DFT results

Within r2SCAN, Lu2SO2 [Ima2, orthorhombic] (remark: doubtful: the cell and its end members may not have kept one structure) is found to have an energy relative to the composition-weighted average of Lu2S3 and Lu2O3 in their R-3c forms of 54.05 meV/atom.